We ran DFT-HSE06 on Al3PSb2 (Imm2) (+1.5% biaxial strain in the (001) plane) and found that its computed minimum direct energy gap is 1.540 eV.